Computed values

Calculations on C replacing O near the interface of an amorphous SiO₂ layer on amorphous InGaZnO₄ (1.2 Å into the a-SiO₂ from interface 1) with DFT-r2SCAN (remark: one site in one model; includes a wider rearrangement of the stack; an unsure charge correction; its depth differs with its charge; the same calculation in HSE06 missed its lab check) yield a +6/+4 CTL referenced to the VBM of amorphous InGaZnO₄ of 0.32 eV.